| Formula | Space group | System | Functional | Remark | Result |
|---|---|---|---|---|---|
| orthorhombic intermetallic TaNbMo2Al12 | Pmmm, no. 47 | W(Mo), 1/4 substitution | LAK | doubtful: the cells may differ in a second way, such as a distortion that only some of them made, so their differences needn't come from the stated change | electronic density of states near the Fermi level (within about 0.4 eV) 0.241 states/eV per atom |
| monoclinic Al3GaZn3Mg3O12 | Cm, no. 8 | - | DFT (LDA) | doubtful: it includes the strain energy of another functional's geometry | E_form -2.64 eV per atom |
| tetragonal zirconium gold phosphide (Zr4AuP) | P4/mcc, no. 124 | - | DFT-PBEsol | - | incompressibility 140 GPa |
| monoclinic scandium aluminum nitride (ScAlN2) | C2/m, no. 12 | (010)-oriented surface, 6.0 Å thick film | DFT-PBEsol | - | CBM depth below vacuum 2.66 eV |
| trigonal SbAlSe3 | P3m1, no. 156 | Al(i)^{0}, 35-atom supercell, elemental reference states | PBE+D3(BJ) | - | energy of formation 0.17 eV |
| tetragonal intermetallic RuPdZnPb | P4mm, no. 99 | (110)-oriented surface, 11.4 Å thick film | MACE-MPA-0 (machine-learned potential) | - | surface energy σ 0.72 J m-2 |
| orthorhombic intermetallic La2Mg3Cd5 | Amm2, no. 38 | - | PET-MAD-S 1.6 (machine-learned potential) | - | E_form -0.22 eV per atom |
| rhombohedral MgGeTiSnO6 | R3, no. 146 | - | MACE-MPA-0 (machine-learned potential) | - | shear modulus (VRH average) 50.51 GPa; aggregate Young's modulus Y (VRH) 131.9 GPa; elastic stiffness c11 221.5 GPa; elastic stiffness c12 103.7 GPa; elastic stiffness c13 59.79 GPa; elastic stiffness c33 158.1 GPa |
| trigonal gallium aluminum arsenide (Ga5Al3As8) | P3m1, no. 156 | Ga(Al)^{0} (site 3 of 3), 48 atoms/cell | DFT-PBEsol | - | calculated largest gap near EF 0.410 eV; calculated energy separation between the highest filled and lowest empty states 0.410 eV |
| alpha-terbium metal | - | (0001)-oriented surface, 5.6 Å thick film | DFT-r2SCAN | doubtful: it includes the strain energy of another functional's geometry | surface energy σ 0.74 J m-2 |
| Sb4SeS5 | - | isolated sheet | DFT-PBE | - | E_form -0.21 eV per atom |
| stranskiite (Zn2CuAs2O8) | - | (001)-oriented surface, 18.8 Å thick film | PBEsol0 | - | magnetization M 0.08 μ_B/atom |